crystal & symmetry & case & method & remark & result \\
\hline
bare, unpassivated (110) RuAl & - & surface Ru atom (bonded to 6 Al and 4 Ru, and to S of the adsorbate; 0.2 Å above the adsorbate-free surface's top heavy atom) beside intact adsorbed thiophene, surface coverage 1.00 nm⁻² & RPBE ΔSCF on r²SCAN+rVV10 geometries & its lab check passed, but had no case like this; at best metastable, as a reacted form is lower & ΔEB(Ru 3d5/2) relative to the substrate line 0.21 eV \\
interstitial hydrogen in amorphous indium gallium zinc oxide (In:Ga:Zn = 1:3:2) & - & sample size 32 (sites that can act as electron traps), Fermi level at EC & HISS & a learned potential made the glass & percentage of sites whose stable charge state is +1 75 %; percentage of sites whose stable charge state is -1 25 % \\
initially bare Rh(100), after adsorbing 0.9 O per nm² & - & 1.15 nm² cell & r²SCAN+rVV10 & its electronic state is in doubt & ⟨q_Bader⟩ before modification, surface Rh sites taking up 1 added O -0.04 e; mean net atomic charge (Bader) after modification, surface Rh with 1 added O neighbors 0.16 e; pre-modification average Rh–Rh back-bond distance (bonds that remain unbroken) at surface Rh sites that bind 1 added O 2.650 Å; mean bond distance from surface Rh carrying 1 added O to its back-bonded Rh neighbours, intact bonds, after modification 2.668 Å \\
clean (0001) surface of ruthenium & - & reaction [C4H9S]* + CoCp(CO)2 → [C4H9S]Co(C5H5)(CO)* + CO (CoCp(CO)2 = dicarbonyl(cyclopentadienyl)cobalt) at a full inhibitor layer of butanethiol (bound by BuSH → C4H9S* + ½ H2; 5.7 per nm²), less one molecule per cell,, simulation cell cross-section 1.57 nm² & rev-vdW-DF2//r²SCAN+rVV10 & not checked against measurements; a spectator ligand has slipped on or left its metal & reaction energy to the adsorbed products, relative to the separated reactants -0.31 eV \\
ZrN/o-HfO2/ZrN stack in short circuit ((001)-oriented Pca2_1 film, Zr-terminated (111) electrodes) & - & tFE = 8 cation layers, B1-ZrN strained to the FE lattice, abrupt monodomain model, P vs. cubic fluorite & LDA on r²SCAN+rVV10 geometries & not checked against measurements; the electrode is strained by up to 6.9% & electric field across the film thickness (negative when opposing the polarisation) -2.2 MV/cm \\
amorphous In-Ga-Zn oxide (In:Ga:Zn = 1:3:6) & - & Zn atom (bonded to 5 O; 3.81 Å from the defect) at interstitial H (charge +1; as a hydroxyl; nearest metals Ga at 2.4 Å, Zn at 2.4 Å, Zn at 2.6 Å, Ga at 3.2 Å and Zn at 3.4 Å) & HSE06 on r²SCAN geometries & such values missed their lab check; a learned potential made the glass & ⁶⁷Zn quadrupolar coupling constant C_Q -26.8 MHz \\
SrHfO3 perovskite with 1 Ca on Hf sites and 1 oxygen vacancy per 8 f.u. & - & zero-stress geometry in P1, lowest-energy atomic arrangement found, axes chosen so that apc ≤ bpc ≤ cpc & PBEsol on r²SCAN+rVV10 geometries & this method missed its lab check & clamped-ion permittivity ε∞,a 4.33; ε∞ along b 4.29; electronic (ion-clamped) permittivity along c 4.27 \\
antimony atom replacing gallium in a free-standing GaTe monolayer & - & - & r²SCAN+rVV10 with spin–orbit coupling & such values missed their lab check & E(-1/0) - E_VBM 1.61 eV; E_CBM - E(-1/0) 0.10 eV; (0/-1) transition level referenced to vacuum -3.80 eV; E(-2/-1) - E_VBM 2.15 eV; E_CBM - E(-2/-1) -0.44 eV; (-1/-2) transition level referenced to vacuum -3.26 eV \\
thermal ALD of Al3Ti on Al-terminated Al3Ti(110) from TiBr4, then Al(N(CH3)2)3, then H2 & - & doses: 10 Pa for 2 s then 100 Pa for 10 s then 100 Pa for 10 s, with 5 s purges & a mean-field microkinetic model on optB88-vdW//rev-vdW-DF2 (worse than guessing on published processes) & this model missed its lab check; saturation is unsure, as dense layers rebuild the surface; no growth of Al3Ti, with solid TiC favoured; that may be false, as this functional puts deposition too far uphill; not yet steady & net growth per cycle of aluminum at a deposition temperature of 300 °C -0.059 atoms/nm²; net growth per cycle of titanium at a deposition temperature of 300 °C -0.020 atoms/nm² \\
antipolar orthorhombic (Pbca) ZrO2 co-doped with 3.12 cat.% Lu and 3.12 cat.% Ta & - & fully relaxed, single Zr30LuTaO64 SQS & r²SCAN+rVV10 & - & volume per cation site 33.63 Å³ \\
low-density amorphous InGaZnO4 (5.53 g/cm³) & - & In atom (bonded to 5 O at 2.06 to 2.24 Å), sample 6, generated by quenching, no defect introduced & r²SCAN & such values missed their lab check, which had only other elements; a learned potential made the glass & ¹¹⁵In quadrupolar coupling constant C_Q 177 MHz; EFG asymmetry parameter η 0.29 \\
polar Pca2₁ phase of ZrO2 with 6.25 cat.% Ce & - & lattice-matched to the polar phase's (001) plane under -2% biaxial strain, own minimum-energy orientation, cation disorder from a single Zr30Ce2O64 SQS & r²SCAN+rVV10 & - & Ce effective coordination number 6.7; average first-shell bond length of Ce 2.263 Å; Zr effective coordination number 6.7; average first-shell bond length of Zr 2.147 Å; O effective coordination number 3.4; average first-shell bond length of O 2.150 Å \\
reaction MoO2Cl2(g) + 5 SiH3N(CH3)2(g) → MoSi2(s) + 5 CH3NCH2(g) + SiCl2(g) + 2 SiO(g) + 10 H2(g) & - & - & CCSD(T) with measured sublimation enthalpies and rev-vdW-DF2's formation energy of the solid & - & ΔH_298K for the reaction 6.65 eV \\
a-Ta2O5 & - & reaction Ta-O + H2 → Ta-H + H-O of one molecule with one Ta-O bond, bond with the minimum transition-state energy among those sampled & r²SCAN+rVV10 & barely checked against measurements; a learned potential made the glass; probably about 0.2 eV too low, to judge by coupled cluster on molecules; the search is unsure in glasses with a metal; reducing the cations instead may be far more favourable; the attacked bond doesn't fully break & energy barrier relative to the most stable pre-reaction complex at the bond 0.73 eV \\
gas-phase reaction ZrCpBr3 → ZrCpBr2 + Br & - & - & ωB97M-V//PBE0-D3(BJ) & not checked against measurements & BDE at 298 K 377.6 kJ mol⁻¹; Gibbs free energy change of the reaction at 298 K and 1 bar 330 kJ mol⁻¹; Gibbs free energy change of the reaction at 500 K and 1 bar 297 kJ mol⁻¹; Gibbs free energy change of the reaction at 700 K and 1 bar 264 kJ mol⁻¹ \\
gas-phase reaction SiF3(NH2) → SiF2(NH2) + F & - & - & a collision-limit estimate on CCSD(T)//PBE0-D3(BJ) & not checked against measurements & maximum possible log10 k∞ at 200 °C, k∞ in s⁻¹ -58.4; maximum possible log10 k∞ at 300 °C, k∞ in s⁻¹ -45.1; maximum possible log10 k∞ at 400 °C, k∞ in s⁻¹ -35.8 \\
alpha-CaF2 & - & titanium at the calcium position & r²SCAN with HSE06 band edges & less sure for a partly filled d or f shell; the host's gap may be too narrow; this method missed its lab check & E(+1/+2) - E_VBM 3.77 eV; E_CBM - E(+1/+2) 5.67 eV; E(0/+1) - E_VBM 5.86 eV; E_CBM - E(0/+1) 3.58 eV \\
hydrogenated amorphous silicon carbonitride (SiCN:H) with 21% H (modelled as Si46N32C26H28) & - & reaction Si-N + HF → Si-F + H-N of one molecule with one Si-N bond, lowest found in a search over such bonds & PBE0-D3(BJ) on r²SCAN+rVV10 geometries & barely checked against measurements; the glass is a bond-switching model; this glass's gap and easiest reactions may be those of defects; probably about 0.2 eV too low, to judge by coupled cluster on molecules & reaction barrier measured from the free molecule and the empty glass -0.16 eV \\
isolated system of one neutral yttrium atom and one neutral xenon atom & - & different orbitals for different spins, lowest state found & scalar-relativistic r²SCAN & - & total spin squared ⟨S²⟩ at an interatomic distance of 2.4 Å 1.24; total spin squared ⟨S²⟩ at an interatomic distance of 2.6 Å 1.26; total spin squared ⟨S²⟩ at an interatomic distance of 2.8 Å 1.26; total spin squared ⟨S²⟩ at an interatomic distance of 3 Å 1.26; total spin squared ⟨S²⟩ at an interatomic distance of 3.25 Å 1.24; total spin squared ⟨S²⟩ at an interatomic distance of 3.5 Å 1.23 \\
protonolysis reaction AlF3 + CH3CH(CH3)OH → Al(CH3CH(CH3)O)F2 + HF in the gas phase & - & - & collision-limit rate theory on PBE0-D3(BJ)//ωB97X-D3(BJ) & the same calculation in ωB97M-V missed its lab check on rates; no saddle was found, and the real rate may be far lower; the pair may be trapped as a complex & log10 of an upper limit on the rate constant (cm³ molecule⁻¹ s⁻¹) at 100 °C in the high-pressure limit -15.5; log10 of an upper limit on the rate constant (cm³ molecule⁻¹ s⁻¹) at 200 °C in the high-pressure limit -14.5; log10 of an upper limit on the rate constant (cm³ molecule⁻¹ s⁻¹) at 300 °C in the high-pressure limit -13.8; log10 of an upper limit on the rate constant (cm³ molecule⁻¹ s⁻¹) at 400 °C in the high-pressure limit -13.3 \\
pristine (111) facet of Cu & - & ordered monolayer of the sulfonic acid C18H38O3S (R-SO3H → RSO3* + ½ H2, R = octadecyl) & BEEF-vdW on rev-vdW-DF2 geometries & not checked against measurements; a small difference, which magnifies errors & differential reaction energy per molecule from 3.64 to 4.55 molecules/nm² (negative = favorable) -2.4 eV; differential reaction energy per molecule from 4.55 to 5.21 molecules/nm² (negative = favorable) 0.5 eV \\
cubic Cu3Au & Pm-3m & glide on (111) with slip vector 1/6[11-2], cut at d = 2.22 Å, normal strain ε⊥ = +3% (tension positive), with the work term of the constant normal stress included & r²SCAN & - & slip vector magnitude 1.524 Å \\
wurtzite Ga0.75Sc0.25N with O on 6.25% of the anion sites and compensating vacancies on 2.08% of the cation sites & - & stress-free, one quasi-random Ga35Sc12N45O3 cell & r²SCAN+rVV10 & not checked against measurements & electromechanical coupling coefficient k_t² 7.6 % \\
cubic W & Im-3m & uniaxial deformation normal to the (100) planes, Poisson effect suppressed & r²SCAN & past the first instability in r2SCAN & true stress at 36% tensile strain 55.2 GPa \\